Simulation summary

## monoclinic ZrO2 (space group P21/c), Pd on Zr's site, charge +1, spin 1/2, about C1 symmetry, nucleus: Zr with 7 O at 2.04 to 2.30 Å, 4.78 Å from the atom with the most spin
DD-PBE0 on HSE06 geometries results
remark: not checked against measurements; a lower, rearranged state exists
⁹¹Zr nuclear quadrupole coupling constant (NQCC): -28.1 MHz